Computed values

Cu3PtY2Ge4 (space group #115)
functional: DFT (r2SCAN)
electric field gradient (EFG) Vzz at yttrium nuclei: 1.40 ×10²¹ V/m²
asymmetry parameter of the electric field gradient at Y: 0.06